DFT results

r2SCAN run on amorphous InGaZnO4 with a low mass density of 5.53 g cm⁻³, Ga atom (neighbours O at 1.79, 1.83, 1.89 and 1.95 Å; nearest metal Zn at 2.82 Å; 3.06 Å from the defect) at an O vacancy (charge +2; the missing O was bonded to 1 In and 2 Ga; nearest metals In at 2.3 Å, Ga at 2.5 Å, Zn at 2.9 Å, Ga at 3.1 Å and Ga at 3.5 Å) (remark: such values missed their lab check; a learned potential made the glass) finished: C_Q(⁷¹Ga) = -20.0 MHz, EFG asymmetry parameter η = 0.46